* initially bare α-Al2O3(1-102), after replacing 1.6 O per nm² by S, 1.22 nm² cell: r2SCAN+rVV10 (remark: from a provisional projection) mean ICOHP in the starting surface of the aluminum–oxygen back bonds that remain intact, surface Al subsequently bonded to 1 added S -4.73 eV, mean ICOHP of remaining aluminum–oxygen back bonds after the modification at surface Al attached to 1 added S -4.54 eV
* an intermediate of the gas-phase ligand exchange YCp3 + AlCl3 → YCp2Cl + AlCpCl2, singlet, with both the old and the new bonds: r2SCAN-D4//ωB97X-D3(BJ) (remark: not checked against measurements) relative enthalpy at 298 K (vs. separated reactants) -129.4 kJ/mol
* loss of one Cl atom from adsorbed IrCl₃ to the Ir(111) surface, leaving IrCl₂* and Cl*, at a CH₃ precoverage of 7.8 per nm², 1.03 nm² surface supercell: rev-vdW-DF2 (remark: this method missed its lab check on clean surfaces' barriers) E<sub>a</sub> from the adsorbed reactant 0.72 eV, apparent activation barrier, referenced to the gas-phase reactant -1.63 eV, ΔE<sub>a</sub>,app (covered − clean), with gas-phase reference states 2.71 eV
* monoclinic HfO<sub>2</sub> (P2<sub>1</sub>/c), complex formed by a Si-on-Hf substitution and a La-on-Hf substitution (SiHf–LaHf), charge -1, C1 symmetry, local vibrational mode: the highest of 3, mainly a stretch of O-Si: HSE06 at r2SCAN's lattice (remark: its lab check passed, but had no case like this; the structure may be metastable in r2SCAN) mode frequency (harmonic) 958 cm^-1